DFT results

With HSE06, we obtain for hexagonal Li2O2 [P63/mmc] an enthalpy of formation of -1.43 eV/atom. In experiments on it, the formation enthalpy is -151.7 kcal/mol (298 K).

With r2SCAN+rVV10, we obtain for NiAs-type PtSb [P6_3/mmc] a spectral bandwidth of optical hyperbolicity of 0.00 eV, a chroma C* of 5, a lightness index L* of 86, a colour coordinate a* of -1, a b* color value (+ yellow, − blue) of 5 and a lowest plasma energy Ep over electric-field directions of 6.52 eV.

With linear response in PBEsol, we obtain for Li2HgSn [Fm-3m] an electron-phonon coupling constant λ of 0.93.

With HSE06, we obtain for ScAl(PO4)2 [I-4m2] a computed bandgap energy of 6.95 eV.

With PBEsol, we obtain for SrMgZn4P4 [C2/m] a net magnetization of 0.00 Bohr magnetons per atom.

With r²SCAN, we obtain for CaPa2N4 [Pnma] a cell volume per atom of 15.0 Å³/atom.

With r²SCAN, we obtain for RhNbO4 [I41md] an ε∞ (r2SCAN) of 8.65.

With r2SCAN+rVV10 with independent particles and HSE06's gap, we obtain for 3R-CuGaO2 (gap: HSE06, wavelength: 290, thickness: 500) a spread in the absorption edge across light polarizations of 0.05 eV, a linear absorption coefficient at a wavelength of 290 nm of 0.32 per μm, a theoretical maximum solar cell efficiency for a film 500 nm thick of 0.0 % and an ε∞ (IPA) of 4.59.